At the r2SCAN level, the neutral Ar interstitial (Arᵢ) in La₂Ir₄CoAs₃ (space group P-4m2, tetragonal) (vs. pure elements, 30 atoms/cell) (remark: doubtful) shows a formation energy of 7.88 eV. At the HLE17 level, P on the O site (P(O)) (next to 1 W) in monoclinic magnesium tungstate (substituted fraction x = 1/16) shows a net spin moment of the cell of 0.997 μB and a largest spin moment on one atom of 0.801 μB. According to HSE06, Zn substituting for Cu in Ag7Cu (space group Fm-3m) (1 in 4) has a density of states within about 0.4 eV of the Fermi level of 0.231 states/eV per atom. According to HSE06, ordered Sr₀.₂₅Ca₁.₇₅NH (space group R3m, rhombohedral) (remark: doubtful) has a hole mass (harmonic mean over directions) of 2.856 m_e. At the PET-MAD-S 1.6 (machine-learned potential) level, the (10-10) surface of LuCuAl (space group P-62m, hexagonal) (t_film = 6.0 Å) shows a surface energy of 1.73 J/m². At the LDA level, a two-dimensional structure of TiS₂ (titanium disulfide) (space group P6₃mc, hexagonal) (2-layer) (remark: doubtful) shows a work function of 5.99 eV. According to PBEsol, the (101) surface of Zr₄AuAs (space group P4/mcc, tetragonal) (t_film = 6.3 Å) has a density of states within about 0.2 eV of the Fermi level of 1.218 states/eV per atom. According to HSE06, the (10-11) surface of BaGa₃ (space group P6₃/mmc, hexagonal) (t_film = 10.9 Å) has a calculated band gap of 0.00 eV. At the PBEsol level, Fe on the Co site (Fe(Co)) (next to 10 Co and 2 Cu) in Co₅Cu (space group Pmn2₁, orthorhombic) (with 5% iron) shows a density of states within about 0.4 eV of the Fermi level of 0.994 states/eV per atom, a spin polarisation near the Fermi level of -55.55 %, a net spin moment of the cell of 32.66 μB and a largest spin moment on one atom of 2.483 μB. At the TM level, Hf2TaSe3Te3 (space group Cm) (remark: doubtful: it includes the strain energy of another functional's geometry) shows a formation energy of -0.91 eV per atom. At the r2SCAN level, a neutral Cs interstitial (Csᵢ) in CsMnBiCl₆ (space group P312, trigonal) (27-atom supercell) shows a net spin moment of the cell of 14 μB and a largest spin moment on one atom of 4.494 μB. At the r2SCAN level, Ca₄CoNi₃O₄ (space group Fmmm, orthorhombic) (remark: doubtful: it includes the strain energy of another functional's geometry) shows an energy of mixing from CaNiO and CaCoO in the P42/mmc structure of 9.615 meV/atom.